ScMo2Al4 [I4/mmm], (101) surface, 12.3 Å film / SG4 / mean density of states in a window of roughly ±0.2 eV centred on E$_{F}$: 0.498 states/eV per atom
WRu3Al2 [P4/mmm], (110) surface, 8.5 Å film / r2SCAN+SOC / mean density of states in a window of roughly ±0.2 eV centred on E$_{F}$: 0.571 states/eV per atom
tetragonal N5 Ti1 Zr4 [#87], (110)-oriented surface, 20.1 Å thick / vdW-DF2 / mean density of states in a window of roughly ±0.2 eV centred on E$_{F}$: 0.465 states/eV per atom
tetragonal Ni4 Ta3 [#139], (100)-oriented surface, 7.8 Å thick / vdW-DF-C09 / mean density of states in a window of roughly ±0.2 eV centred on E$_{F}$: 0.934 states/eV per atom